| Formula | Case | Functional | Remark | Result |
|---|---|---|---|---|
| the reaction RuCl(CO)3* + AlH3Cl* → RuHCl(CO)3* + AlH2Cl* on Ru(0001) | - | rev-vdW-DF2 | this method puts whole depositions too far uphill; a ligand is bound by another atom than usual | reaction energy (each species adsorbed separately) 0.57 eV |
| reaction HI* → H* + I* on Al/Ni-terminated NiAl(110) precovered with 4.3 I per nm² | 0.94 nm² cell | rev-vdW-DF2 | not checked against measurements | reaction energy (each species adsorbed separately) -1.09 eV |
| SiOCH, modeled as methylated amorphous SiO2 with 2.8 Si-CH3 and 1.4 OH per nm² | reaction OH* + HexSH → C6H13S* + H2O (HexSH = hexanethiol), 1.45 nm² cell | r²SCAN+rVV10 | not checked against measurements; one patch of a glass that a learned potential made; the slab may have a lower form | reaction energy (from the separated reactants to the adsorbed products) -0.07 eV; reaction energy (from the separated reactants to the separated products) 0.29 eV; desorption energy of the gaseous product 0.37 eV |
| reaction Ta((CH3)3CN)(N(CH3)2)3* + H* → Ta((CH3)3CN)(N(CH3)2)2* + HN(CH3)2* on N-terminated ε-TaN(10-11) | - | optB88-vdW//rev-vdW-DF2 | this method puts whole depositions too far uphill | reaction energy (each species adsorbed separately) -1.03 eV |